r2SCAN molecular dynamics gives the recoil ejection of MoF from the surface of initially bare Mo(100), then modified (added F: 5.1 per nm²) (kick along the outward normal to the group MoF as a whole with ligands that it shared with its neighbours, which has 9 Mo-Mo and 1 F-Mo bonds to the surface and whose Mo lies 1.48 Å below the highest atom, 0.79 nm² cell at 0 K, one trajectory after a recoil of 7.331 eV) a force pulling the MoF back (at 186.34 fs) of 0.51 eV/Å and a force pulling the MoF back (at 238.65 fs) of 0.27 eV/Å.